Simulation summary

r2SCAN predicts that Ti_i diffusion in trigonal Ta2C in P-3m1 (remark: not checked against measurements; a lower, disordered structure isn't counted) has a migration barrier within the (001) plane of 2.26 eV, an upper-bound activation energy for migration in three dimensions of 3.38 eV and a dissolution energy of Ti at the rate-limiting saddle point (reference: bulk titanium) of 9.29 eV.